PbSc3B [Pm-3m], valence-band holes; HSE06 + spin-orbit coupling; Seebeck coefficient (1e+18 cm⁻³ doping, 600 K): 24 μV/K; Seebeck coefficient (1e+19 cm⁻³ doping, 600 K): 25 μV/K; Seebeck coefficient (1e+20 cm⁻³ doping, 600 K): 33 μV/K; Seebeck coefficient (1e+21 cm⁻³ doping, 600 K): 70 μV/K
hexagonal LaZn5(10-10) deposited on monoclinic Co2Al9(101); r2SCAN+rVV10; separation work: 2.50 J m-2; work function of LaZn5 minus that of Co2Al9: -0.40 eV
AgSrBa [C2/m]; r²SCAN; product of resistivity and electron mean free path along the least favourable axis: 61.5 ×10⁻¹⁶ Ω m²
InAu2Zr3 [P4/mmm]; r²SCAN; universal anisotropy index (5G_V/GR + KV/KR − 6): 1.2
Fe2Y2Si2B [C2/m]; r²SCAN (remark: The state that began with all its spins parallel has lost its moments, and lies 29 meV per spin above this order in r2SCAN, which is far less than parallel spins do in the model. So its spins don't follow the model, and none of these values can be relied on); lowest spin-wave speed c_min: 93 km/s
K2AuI5O15 [Cmc21]; r²SCAN; Au quadrupolar coupling constant CQ (absolute value): 206 MHz; highest Au NQR frequency: 103 MHz
Cr2CoSeS3 [Imm2]; r²SCAN; Curie temp.: 188 K; mean-field transition temperature TMF: 264 K; TCW: -141 K; magnon bandwidth: 71 meV; spin stiffness D: 256 meV Å²; exchange stiffness: 2.4 pJ/m
BaCaO4 [P-1], valence-band holes; HSE06 + spin-orbit coupling; Seebeck coefficient (1e+18 cm⁻³ doping, 900 K): 878 μV/K; Seebeck coefficient (1e+19 cm⁻³ doping, 900 K): 680 μV/K; Seebeck coefficient (1e+20 cm⁻³ doping, 900 K): 482 μV/K; Seebeck coefficient (1e+21 cm⁻³ doping, 900 K): 286 μV/K